First-principles data

WMo3S4Te4 (P-6m2), neutral S vacancy (next to 3 W), 48-atom cell, from the pure elements by rVV10 => defect formation energy 3.82 eV